gaseous Fe(CO)3(NMe3)⁻, doublet, anion of: tricarbonyl(trimethylamine)iron / ωB97X-D3(BJ) / maximum C-Fe-N angle: 114 degrees